Calculated properties

* the gas-phase dissociative ionization e⁻ + W(CO)(N2) → W(N2) + CO⁺ + 2 e⁻: r2SCAN-D4//ωB97X-D3(BJ) (remark: not checked against measurements; includes a large, rough spin-orbit shift; a ground state's spin is unsure) 0 K thermochemical limit for the reaction 15.93 eV
* Pca2_1 ZrO₂:(Y,Ge) with 6.25% Y and 3.12% Ge on the cation sublattice and 1.56% charge-compensating V_O on the O sublattice, zero stress, one Zr₂₉Y₂GeO₆₃ special quasirandom structure (SQS): r2SCAN+rVV10 mean static relative permittivity at constant strain 26.6, ε_a at fixed strain (static, long axis) 21.3, clamped static relative permittivity along b 27.1, static dielectric constant along the polar c axis at fixed strain 31.4
* *RhF₂ → *RhF + *F over Rh(111): harmonic transition-state theory on RPBE//rev-vdW-DF2 (remark: no saddle, as the path falls straight to the products) 200 °C forward rate constant, log10(k/s⁻¹) 11.7, 300 °C forward rate constant, log10(k/s⁻¹) 12.0, 400 °C forward rate constant, log10(k/s⁻¹) 12.3, log10 of the site-normalized backward rate constant in s⁻¹ at unit coverages, 300 °C 11.8
* clean Si(001)-2×1, reaction P2(g) → P2* (adsorption of a growth species), 2.36 nm² cell: RPBE//r2SCAN+rVV10 (remark: not checked against measurements) E_ads (negative for exothermic adsorption) -2.85 eV